| formula | system | functional | remark | q for E_VBM ≤ EF ≤ E_CBM in a-InGa₃Zn₂O₈ [e] |
|---|---|---|---|---|
| Sn replacing Ga near the interface of an amorphous HfO₂ layer on amorphous InGa₃Zn₂O₈ | depth in a-InGa₃Zn₂O₈ = 1.2 Å, relative to interface 1 | TASK | one site in one model; shallow levels aren't counted; includes a wider rearrangement of the stack | 1 |